DFT results

Task: estimate the r2SCAN ΔSCF result for an In atom (with a share of the trapped electrons; neighbours O at 2.07, 2.10, 2.11 and 2.54 Å; nearest metal Ga at 2.67 Å; 1.87 Å from the defect) at an O vacancy holding one H (charge -1; as H on metal; the missing O was bonded to 3 In and 1 Ga; nearest metals Ga at 1.7 Å, In at 1.9 Å, In at 2.4 Å, In at 2.5 Å and In at 3.6 Å) in amorphous In-Ga-O with In:Ga = 3:1 (remark: not checked against measurements; a learned potential made the glass; it may ionize in a larger cell; metals trap two of the electrons, and in HSE06 such forms are almost never as stable as charge +1; without the cell's charged background, about 0.2 eV higher per unit of positive charge).
Answer: indium 3d core-level binding energy minus its mean value in the film without defects -0.42 eV